Simulation summary

| crystal | symmetry | system | functional | result |
|---|---|---|---|---|
| α-quartz SiO2 | P3221, #154 | C–K complex (C(O)–K(i)), total spin moment of 2 μB in the +1 charge state and 1 μB in the 0 charge state, with a metastable structure in the +1 charge state | DD-r²SCAN | mass-weighted displacement ΔQ between the charge states (+1/0) 8.82 amu^½ Å; largest displacement of an atom between the charge states (+1/0) 1.23 Å |
| Si-I | - | Se–Sn complex (Se(Si)–Sn(Si)), N↑ − N↓ equivalent to 0 μB at q = +2 and 1 μB at q = +1 | r²SCAN | mass-weighted displacement ΔQ between the charge states (+2/+1) 0.73 amu^½ Å; largest displacement of an atom between the charge states (+2/+1) 0.04 Å |